Computed values

According to LAK on r2SCAN geometries, a Zn atom (bonded to 4 O; to 5 O without the defect; 3.74 Å from the defect) at an O vacancy (charge +2; the missing O was bonded to 1 Ga and 2 Zn; nearest metals Zn at 2.1 Å, Zn at 2.3 Å, Ga at 2.9 Å, Zn at 3.1 Å and Zn at 3.2 Å) in a-InGaZnO (In:Ga:Zn = 1:1:4) (remark: such values missed their lab check; a learned potential made the glass; the sign means little, as η is near 1) has a C_Q(⁶⁷Zn) of 22.0 MHz.

At the rev-vdW-DF2 level, the reaction Cu(hfac)(vtms)* → Cu(vtms)* + hfac* on Al-terminated θ-CuAl2(001) precovered with 13.7 H per nm² (1.83 nm² cell, hfac: hexafluoroacetylacetonate, vtms: vinyltrimethylsilane, SiC5H12) (remark: this method missed its lab check on clean surfaces' barriers; the surface itself rearranges; the layer rearranges into a higher form than its reference, and a lower one may exist; may include a further rebuilding of the surface) shows an Ea,app (from the gas-phase reactant) of -2.64 eV.

At the r2SCAN meta-GGA level, an O atom (bonded to 2 In and 2 Zn; to 1 In and 2 Zn without the defect; 2.71 Å from the defect) at an O vacancy holding one H (charge -1; as H on metal; the missing O was bonded to 2 In and 2 Zn; nearest metals Zn at 1.8 Å, Zn at 1.9 Å, In at 2.1 Å, In at 2.6 Å and Zn at 3.7 Å) in a-InGaZnO (In:Ga:Zn = 3:1:1) (remark: such values missed their lab check; a learned potential made the glass; it may ionize in a larger cell; metals trap two of the electrons, and in HSE06 such forms are almost never as stable as charge +1) shows a ¹⁷O quadrupole coupling constant (C_Q) of 4.77 MHz and a quadrupole asymmetry parameter η of 0.48.

At the ωB97X-D3(BJ) level, the precursor complex in the gas-phase ligand metathesis of Rh(CH2CHCH2)(CO)2 with Ga(CH3)3 giving Rh(CH3)(CO)2 and Ga(CH2CHCH2)(CH3)2 (singlet) shows a rhodium–carbon distance for the bond that the reaction cleaves of 2.16 angstrom, a Mayer bond order of the reaction's scissile Rh–C bond of 1.65, a gallium–carbon distance for the bond that the reaction cleaves of 1.99 angstrom, a Mayer bond order of the reaction's scissile Ga–C bond of 1.03, a r_Rh–C (bond formed during the reaction) of 3.57 angstrom and a Rh-C Mayer bond order (bond formed by the reaction) of 0.00.

According to ωB97X-D3(BJ), the homogeneous gas-phase protolytic reaction between Sn(OH)2Cl2 and H2O producing Sn(OH)3Cl and HCl has an entropy of the singlet transition state relative to the separated reactants at 298 K and 1 bar of -163.1 J/(mol K) and a ΔZPE‡ (singlet, relative to separated reactants) of -1.5 kJ/mol.

At the r2SCAN meta-GGA level, a Ga atom (bonded to 4 O; 3.52 Å from the defect) at an O vacancy holding one H (charge -1; as H on metal; the missing O was bonded to 3 Ga; nearest metals Ga at 1.8 Å, Ga at 1.8 Å, Ga at 2.0 Å, Ga at 3.3 Å and Ga at 3.6 Å) in amorphous In-Ga oxide (In:Ga = 1:5) (remark: not checked against measurements; a learned potential made the glass; metals trap two of the electrons, and in HSE06 such forms are almost never as stable as charge +1; without the cell's charged background, about 0.2 eV higher per unit of positive charge; with the core hole its sign may differ) shows an initial-state ΔBE(Ga 1s) vs. the Ga mean in the defect-free film of -0.05 eV and a change in the atom's initial-state Ga 1s binding energy on introducing the defect of 0.10 eV.

At the HSE06 hybrid DFT level, Al on Zr's site next to La on Zr's site in monoclinic ZrO2 [P21/c] (charge -1, spin 1/2, about C1 symmetry, nucleus: O with 1 Al at 1.88 Å, 1 O at 2.12 Å, 1 Zr at 2.15 Å and 1 La at 2.50 Å, with the most spin) (remark: this charge is never the stable one) shows an isotropic hyperfine parameter a for ¹⁷O of -68.2 MHz, an anisotropic ¹⁷O hyperfine coupling constant b (A∥ = a + 2b) of -80.6 MHz, an electric quadrupole interaction constant eQV_zz/h of O-17 of -7.82 MHz, a η of 0.70, a N↑ − N↓ in the atom's Voronoi cell of 0.501 electrons and a spin-up minus spin-down s occupation in the atom's PAW sphere of 0.012 electrons.

At the r2SCAN+rVV10 level, the reaction O-H* + Hf(NEtMe)4 → O-Hf(NEtMe)3* + HNEtMe (first ligand exchange) on chlorinated α-Al2O3(0001), with 5.1 terminal Cl and 5.1 bridging OH per nm² (1.37 nm² cell) (remark: this method missed its lab check on barriers; other bonds change too) shows an activation barrier relative to an intermediate of 2.01 eV, an ETS relative to separated reactants of 0.57 eV and a reverse barrier from an intermediate of 2.94 eV.

According to rev-vdW-DF2, HI adsorbed on Ru(0001) precovered with 6.9 Cl per nm² (1.02 nm² cell) (remark: this method missed its lab check on clean surfaces; an adsorbed state may be short-lived) has a ΔΔE_ads vs. clean surface (positive = weaker binding) of 0.48 eV.

At the r2SCAN meta-GGA level, a Zn atom (bonded to 4 O; 3.71 Å from the defect) at an O vacancy (charge +2; the missing O was bonded to 3 In and 1 Zn; nearest metals In at 2.3 Å, Zn at 2.4 Å, In at 2.7 Å, In at 2.8 Å and In at 3.0 Å) in amorphous In-Zn oxide (In:Zn = 2:1) (remark: not checked against measurements; a learned potential made the glass; includes a lasting rearrangement of the glass; without the cell's charged background, about 0.2 eV higher per unit of positive charge; with the core hole its sign may differ) shows an initial-state ΔBE(Zn 1s) vs. the Zn mean in the defect-free film of -0.01 eV and a change in the atom's initial-state Zn 1s binding energy on introducing the defect of 0.21 eV.

At the PBE0-D3(BJ)//ωB97X-D3(BJ) level, the gas-phase dissociative ionization e⁻ + Ga(SMe)3 → Ga(SMe)2 + SMe⁺ (rearranged) + 2 e⁻ (remark: not checked against measurements) shows a thermochemical threshold Eth(0 K) of 11.28 eV.

According to HSE06-D3(BJ)//r2SCAN+rVV10 with a ωB97M-V cluster correction, the etch step (*O)2SiF2 + H2O(g) → (*O)SiF2(OH) + *OH (H2O breaking the Si-O back bond; once the site has reacted with 1 HF) on amorphous SiO2 with 4.1 F per nm² (at the Si that starts bonded to F at 1.56, F at 1.57, O at 1.60 and O at 1.60 Å, whose 1.60 Å bond breaks, 1.45 nm² cell) (remark: r2SCAN+rVV10 missed its lab check on barriers; one patch of a glass that a learned potential made; one site of one small amorphous model; the surface is metastable, as it has a lower form) has a ΔE‡ relative to the adsorbed reactants of 1.22 eV, a TS energy relative to isolated reactants of 0.80 eV and an energy barrier for the reverse reaction of 1.16 eV.